r2SCAN+rVV10 predicts that LaSnBr5 (No. 11) has a mean atomic volume of 33.1 Å^3/atom.